Computed values

Q: What does r2SCAN+rVV10 give for an F atom (in F4Ta; bonded to Ta, and to Ti of the surface; one of 2 alike) of reacted TaF5 (split into F4Ta (on Si and Ti) and F (on Ti)) on clean (001) face of TiSi2 in the C54 structure (0.64 nm⁻² coverage) (remark: the thin slab distorts; the surface is metastable, as it has a lower form; other products may be lower)?
A: The length of the F–Ta bond is 2.05 angstrom, the F(adsorbate)-Ti(surface) bond distance is 2.04 angstrom and the height along the surface normal, measured from the adsorbate-free slab's topmost heavy atom is 2.1 angstrom.